| compound | case | theory | remark | result |
|---|---|---|---|---|
| monoclinic HfO2 | (Ti_Hf–Vac_O) defect complex, charge 0, spin 1, on the O site with 3 Hf at a mean 2.08 Å, about C1 symmetry | HSE | - | net spin on all the Hf atoms 0.36 electrons; net spin on all the O atoms 0.36 electrons; net spin on all the Ti atoms 1.28 electrons |
| reaction Al(CH3CH(CH2)CH3)2* + Ti(N(CH3)2)2Cl2* → Al(CH3CH(CH2)CH3)2Cl* + Ti(N(CH3)2)2Cl* on Al-terminated γ-TiAl(110) | - | RPBE//rev-vdW-DF2 | - | activation barrier from the separately adsorbed reactants 0.64 eV |
| CH3N adsorbed on Si-terminated HfSi(210) (axes b < c < a) | - | optB88-vdW//rev-vdW-DF2 | the same calculation in rev-vdW-DF2 missed its lab check | formation energy (against CH4(g), NH3(g) and H2(g)) -0.34 eV |
| O(2×2)/Ru(0001) surface with hcp-site O at 1/4 ML coverage | Cl atom (bonded to Zr, and to 2 Ru of the surface) of intact adsorbed ZrCl4, coverage 0.99 per nm² | PBEsol ΔSCF on r2SCAN+rVV10 geometries | not checked against measurements | core-level Cl 2p3/2 binding-energy shift (relative to Cl bonded to Zr in gaseous ZrCl4, after adding the adsorbate-free surface's work function) -1.84 eV |